Calculated properties

ScAuCuGa(110) surface in F-43m, 6.7-Å-thick slab; HSE06; calculated E_g 0.00 eV
NaLiO2 in P63/mmc; r²SCAN+D4; calculated E_g 2.28 eV